crystal & space group & method & remark & formation energy from the elements [eV/atom] \\
\hline
Ni2RuW2Si4 & P3m1 & WC & doubtful: it includes the strain energy of another functional's geometry & -0.11 \\
Zn3PtSc3Si2 & P-62m & r2SCAN+SOC & doubtful: it includes the strain energy of another functional's geometry & -0.82 \\
Cu2SiSeTe2 & Cmc21 & LDA & doubtful: it includes the strain energy of another functional's geometry & 0.03 \\
IrTiSi & P-62m & MS-PBEl & doubtful: it includes the strain energy of another functional's geometry & -0.96 \\